First-principles data

We ran rev-vdW-DF2 on the reaction Co(tmeda)Cl2* → CoCl2* + tmeda* on Si-terminated CoSi2(111) precovered with 5.4 CH3 per nm² (1.49 nm² cell, tmeda: tetramethylethylenediamine) (remark: the surface itself rearranges; DFT didn't follow the whole path) and found that its length of the breaking Co-N bond in the transition state is 3.16 angstrom, its magnitude of the TS imaginary frequency with the slab atoms held fixed is 35 cm^-1, its net charge on the adsorbate at the saddle point (Bader partitioning) is -0.67 e and its ZPVE correction to the forward barrier height is 0.01 eV.